{"formula": "O3 adsorbed on bare Cu(100)", "case": "coverage 0.99 per nm², intact", "xc": "r2SCAN+rVV10", "remark": "at best metastable, as a reacted form is lower in r2SCAN+rVV10", "shortest bond from adsorbate O to surface Cu [Å]": 1.95, "largest change in O–O bond distance upon adsorption [Å]": 0.178}